DFT results

crystal & symmetry & system & method & remark & result \\
\hline
ilmenite-type ZnTiO$_3$ & - & under biaxial strain of +2.4% in the (0001) plane & rigid-ion Morse (force field) & - & total energy per atom referenced to zero strain 14.79 meV per atom; average in-plane normal stress (+ tensile, − compressive) 9.208 GPa \\
Li$_2$LaAlO$_4$ & I$\bar{4}$2m & under biaxial strain of +1.6% in the (110) plane & r²SCAN+D3(BJ) & - & total energy per atom referenced to zero strain 3.232 meV per atom; average in-plane normal stress (+ tensile, − compressive) 2.830 GPa \\
PbGe8Si3 & P3m1 & +0.75% shear strain between [1-100] and [11-20] & GFN1-xTB (tight binding) & - & total energy per atom referenced to zero strain 0.061 meV per atom; shear stress 0.156 GPa \\
4H-SiC & P6$_3$mc & under biaxial strain of -1% in the (10$\bar{1}$0) plane & PBEsol & - & total energy per atom referenced to zero strain 4.089 meV per atom; average in-plane normal stress (+ tensile, − compressive) -5.663 GPa \\
Mn$_2$CoSn & F$\bar{4}$3m & under biaxial strain of -2% in the (111) plane & MACE-MPA-0 (machine-learned potential) & - & total energy per atom referenced to zero strain 10.54 meV per atom; average in-plane normal stress (+ tensile, − compressive) -6.353 GPa \\
Sr$_2$TaNO$_3$ & Cmcm & under biaxial strain of -3.6% in the (010) plane & r²SCAN & doubtful: two programs disagree under PBEsol & total energy per atom referenced to zero strain 35.08 meV per atom \\
rock-salt PbSe & Fm$\bar{3}$m & +1% biaxial (110) strain at constant perpendicular cell length & rVV10 & - & total energy per atom referenced to zero strain 2.126 meV per atom; average in-plane normal stress (+ tensile, − compressive) 1.094 GPa \\
BaTa$_2$O$_6$ & P$\bar{3}$1m & +1.6% biaxial (0001) strain at constant perpendicular cell length & BLYP & - & total energy per atom referenced to zero strain 7.585 meV per atom; average in-plane normal stress (+ tensile, − compressive) 4.867 GPa \\
TmBi$_2$O$_4$Br & P4/mmm & under biaxial strain of -0.75% in the (001) plane & PBEsol+U & - & total energy per atom referenced to zero strain 1.242 meV per atom; average in-plane normal stress (+ tensile, − compressive) -1.763 GPa \\
O1-NiO$_2$ & P$\bar{3}$m1 & [11$\bar{2}$0]–[0001] shear strain: +4.5% & LDA & doubtful: it relaxed to a cell whose proportions differ from the given one's by over 8% & total energy per atom referenced to zero strain 0.843 meV per atom; shear stress 0.606 GPa \\
BaBi$_2$O$_4$ & C2/m & under biaxial strain of +2.4% in the (100) plane & r²SCAN+D3(BJ) & - & total energy per atom referenced to zero strain 4.971 meV per atom; average in-plane normal stress (+ tensile, − compressive) 1.662 GPa \\
gamma-TaNO & - & -4.5% [001] uniaxial strain, lateral dimensions fixed & WC & - & total energy per atom referenced to zero strain 38.33 meV per atom; stress along the uniaxial loading direction (positive for tension) -20.87 GPa \\